DFT results

When a 2D sheet of GaInSTe is calculated with LDA (remark: doubtful), the E_vac − E_VBM is 5.54 eV.
We ran LDA on the (010) surface of Bi3SbS2Te4 (Cm) (8.4 Å film) and found that its E_vac − E_VBM is 4.83 eV.